Q: What does r2SCAN, for the best-conducting or the mean polarisation give for Zr2Se2S (C2/m) (remark: above a zero of ε1 at 1.97 eV that is too damped to count)?
A: The first plasmon energy E_p (best-conducting or mean polarisation) is 19.49 eV.

Task: estimate the r2SCAN meta-GGA result for Ru3Cr (#194).
Answer: root-mean-square Fermi speed ⟨v_F²⟩^(1/2) 4.05 10⁵ m/s, Drude plasma frequency for E ∥ a 4.64 eV, ω_p,b 4.64 eV and plasma energy along the c direction 5.70 eV

Q: What does Ziman's formula (on r2SCAN's electron-phonon coupling, with PBEsol's spin-orbit correction) give for HfY3N4 (#12) (spin-orbit: if heavy)?
A: The relative increase in electron-phonon resistivity with temperature at 300 K in r²SCAN (spin-orbit correction included, if any) is 0.476 % per K.

Q: What does HSE06 hybrid DFT give for WLa6O12 (#148)?
A: The theoretical energy gap is 4.59 eV.

Task: estimate the r2SCAN+rVV10 result for Li2CaSiO4 (I-42m).
Answer: enthalpy of formation -2.95 eV atom⁻¹

Q: What does r2SCAN meta-GGA give for ZnPtCa2 (#38)?
A: The root-mean-square Fermi speed ⟨v_F²⟩^(1/2) is 5.78 10⁵ m/s, the Drude plasma frequency for E ∥ a is 5.34 eV, the ω_p,b is 3.81 eV and the plasma energy along the c direction is 3.46 eV.

Task: estimate the the free ion's multiplets result for NdPrSb4 (#12).
Answer: free-ion μ_eff of the f ion at 300 K 3.6 Bohr magnetons

Q: What does r2SCAN meta-GGA give for In5ZnS8 (#216)?
A: The minimum over directions of the phonon-limited resistivity ρ at 300 K (r2SCAN, with SOC correction if any) is 72.28 μΩ cm.